First-principles data

cubic ordered In0.25Ga0.75Se in Pm-3m by rSCAN (remark: doubtful: it includes the strain energy of another functional's geometry) → energy relative to the composition-weighted average of InSe and GaSe in their Fm-3m forms 17.29 meV atom⁻¹